## a-InGaZnO4 model prepared by cooling at 3 K/ps, Ga atom (neighbours O at 1.85, 1.88 and 1.92 Å; H at 1.93 Å; nearest metal Ga at 2.59 Å; 1.86 Å from the defect) with the most spin in its sphere at an O vacancy holding one H (charge 0; as H on metal; the missing O was bonded to 3 Ga; nearest metals Ga at 1.7 Å, Ga at 1.9 Å, Ga at 2.2 Å, Ga at 3.0 Å and Zn at 3.4 Å)
HSE06 on r2SCAN geometries results
remark: not checked against measurements; a learned potential made the glass; this method's Ga and In couplings were 30 to 70% too small in two measured radicals; the isotropic part lacks core polarization; this form is never the stable one in HSE06
Fermi contact term of the ⁶⁹Ga nucleus: 1451 MHz
⁶⁹Ga hyperfine tensor principal component with the smallest absolute value: 1396 MHz
gallium-69 principal hyperfine parameter A of intermediate magnitude: 1397 MHz
⁶⁹Ga hyperfine principal value (largest in magnitude): 1560 MHz